When the band of the O-H stretch of OH bonded to Si (one mode per cell) at the reacting site after the step Si-O-H* + HfCl4 → Si-O-HfCl3* + HCl (earlier: SiCl4 binds at O-H and loses Cl as HCl, then H2O replaces the grafted group's Cl with OH, releasing HCl (three times)) on α-cristobalite SiO2(101) with a single-silanol density of 4.9 nm⁻² (1.6 nm² cell) is calculated with rev-vdW-DF2 (remark: such values missed their lab check in r2SCAN+rVV10; the product may have lower forms), the wave number (harmonic) is 3734 1/cm.